Computed values

| Crystal | Symmetry | Theory | Result |
|---|---|---|---|
| PbCdIn2Cl6 | P4mm | HSE06 | calculated direct band gap 4.04 eV; calculated Eg (with SOC) 3.14 eV; calculated lowest direct bandgap including spin-orbit interaction 3.49 eV |
| Cs2Ce2TiS6 | C2/m, No. 12 | HSE06 | calculated direct band gap 2.12 eV |
| Rb3GaF6 | P21/c, No. 14 | HSE06 | calculated direct band gap 8.29 eV; calculated Eg (with SOC) 8.24 eV |
| CdIrBr6 | C2/m, No. 12 | HSE06 | calculated direct band gap 1.11 eV |
| Li14MgSi4 | I-42d, No. 122 | HSE06 | calculated direct band gap 0.51 eV; calculated Eg (with SOC) 0.38 eV |
| GaAlS3 | Pnma | HSE06 | calculated direct band gap 3.83 eV; calculated Eg (with SOC) 3.81 eV |
| C16H8F4N2S2 | P21/c | HSE06 | calculated direct band gap 3.93 eV; calculated Eg (with SOC) 3.81 eV |
| BiPaS3 | P21/m, No. 11 | HSE06 | calculated direct band gap 0.51 eV; calculated Eg (with SOC) 0.00 eV |
| La3Zn3Ge2SbO14 | P321, No. 150 | HSE06 | calculated direct band gap 4.84 eV; calculated Eg (with SOC) 4.77 eV; calculated lowest direct bandgap including spin-orbit interaction 4.83 eV |
| Sr4MnPdO8 | Cmmm | HSE06 | calculated direct band gap 0.48 eV |
| In4S3 | Pnnm | HSE06 | calculated direct band gap 1.05 eV; calculated Eg (with SOC) 1.03 eV |
| CsBH4 | P42/nmc | HSE06 | calculated direct band gap 6.93 eV; calculated Eg (with SOC) 6.92 eV |
| C38H32F2N2Si2 | P-1 | HSE06 | calculated direct band gap 3.09 eV; calculated Eg (with SOC) 2.94 eV |
| Mo2O2(PO4)(P2O7) | P-1 | HSE06 | calculated direct band gap 1.44 eV |
| SrEuBr4 | P2/m, No. 10 | HSE06 | calculated direct band gap 3.44 eV |
| RbMnF4·H2O | C2/c, No. 15 | HSE06 | calculated direct band gap 3.80 eV |